lone Pt adatom at a step of Rh(100) whose edge runs along a close-packed row / transition-state theory on r2SCAN+rVV10 with PBEsol's prefactor (remark: this method missed its lab check on barriers; the program warned about an electronic state; the slab's magnetism may be an artefact) / periphery-diffusion hopping rate per path along the foot of the step at 25 °C 13 s⁻¹ / periphery-diffusion hopping rate per path along the foot of the step at 100 °C 2500 s⁻¹ / periphery-diffusion hopping rate per path along the foot of the step at 250 °C 1e+06 s⁻¹ / periphery-diffusion hopping rate per path along the foot of the step at 400 °C 2.9e+07 s⁻¹
single Nb adatom at a type-A step edge (square microfacet) of Cu(111) / transition-state theory on PBEsol with r2SCAN+rVV10's prefactor (remark: the same calculation in r2SCAN+rVV10 missed its lab check on barriers; the adatom is metastable, as it's lower once it enters or rearranges the surface) / periphery-diffusion hopping rate per path along the foot of the step at 25 °C 2.6e+07 s⁻¹ / periphery-diffusion hopping rate per path along the foot of the step at 100 °C 2.6e+08 s⁻¹ / periphery-diffusion hopping rate per path along the foot of the step at 250 °C 3.7e+09 s⁻¹ / periphery-diffusion hopping rate per path along the foot of the step at 400 °C 1.6e+10 s⁻¹
single Al adatom at an A-type step on Al(111) with Zn in every other edge site / transition-state theory on PBEsol with r2SCAN+rVV10's prefactor (remark: the same calculation in r2SCAN+rVV10 missed its lab check on barriers; the adatom is metastable, as it's lower once it enters or rearranges the surface; the added element's arrangement is assumed) / periphery-diffusion hopping rate per path along the foot of the step at 25 °C 1.1e+06 s⁻¹ / periphery-diffusion hopping rate per path along the foot of the step at 100 °C 2.6e+07 s⁻¹ / periphery-diffusion hopping rate per path along the foot of the step at 250 °C 8.9e+08 s⁻¹ / periphery-diffusion hopping rate per path along the foot of the step at 400 °C 6.4e+09 s⁻¹
single W adatom at a type-A step edge (square microfacet) of Mg(0001) / transition-state theory on PBEsol with r2SCAN+rVV10's prefactor (remark: the same calculation in r2SCAN+rVV10 missed its lab check on barriers; the adatom is metastable, as it's lower once it enters or rearranges the surface) / periphery-diffusion hopping rate per path along the foot of the step at 25 °C 33000 s⁻¹ / periphery-diffusion hopping rate per path along the foot of the step at 100 °C 1.2e+06 s⁻¹ / periphery-diffusion hopping rate per path along the foot of the step at 250 °C 7.3e+07 s⁻¹ / periphery-diffusion hopping rate per path along the foot of the step at 400 °C 7.1e+08 s⁻¹
lone Pd adatom at a step of Ag(100) whose edge runs along a close-packed row / transition-state theory on PBEsol with r2SCAN+rVV10's prefactor (remark: the same calculation in r2SCAN+rVV10 missed its lab check on barriers) / periphery-diffusion hopping rate per path along the foot of the step at 25 °C 19000 s⁻¹ / periphery-diffusion hopping rate per path along the foot of the step at 100 °C 870000 s⁻¹ / periphery-diffusion hopping rate per path along the foot of the step at 250 °C 6.6e+07 s⁻¹ / periphery-diffusion hopping rate per path along the foot of the step at 400 °C 7.3e+08 s⁻¹
single Au adatom at a type-A step edge (square microfacet) of Ti(0001) / transition-state theory on RPBE with PBEsol's prefactor (remark: the same calculation in r2SCAN+rVV10 missed its lab check on barriers) / periphery-diffusion hopping rate per path along the foot of the step at 25 °C 6.6e+07 s⁻¹ / periphery-diffusion hopping rate per path along the foot of the step at 100 °C 5e+08 s⁻¹ / periphery-diffusion hopping rate per path along the foot of the step at 250 °C 5.1e+09 s⁻¹ / periphery-diffusion hopping rate per path along the foot of the step at 400 °C 1.8e+10 s⁻¹
a single Pd adatom at a close-packed step of Ir(100) / transition-state theory on RPBE with r2SCAN+rVV10's prefactor (remark: the same calculation in r2SCAN+rVV10 missed its lab check on barriers) / periphery-diffusion hopping rate per path along the foot of the step at 25 °C 15000 s⁻¹ / periphery-diffusion hopping rate per path along the foot of the step at 100 °C 770000 s⁻¹ / periphery-diffusion hopping rate per path along the foot of the step at 250 °C 6.6e+07 s⁻¹ / periphery-diffusion hopping rate per path along the foot of the step at 400 °C 7.9e+08 s⁻¹
single Zn adatom at a type-A step edge (square microfacet) of Ni(111) / transition-state theory on RPBE (remark: the same calculation in r2SCAN+rVV10 missed its lab check on barriers) / periphery-diffusion hopping rate per path along the foot of the step at 25 °C 1.8e+08 s⁻¹ / periphery-diffusion hopping rate per path along the foot of the step at 100 °C 1.3e+09 s⁻¹ / periphery-diffusion hopping rate per path along the foot of the step at 250 °C 1.2e+10 s⁻¹ / periphery-diffusion hopping rate per path along the foot of the step at 400 °C 4.2e+10 s⁻¹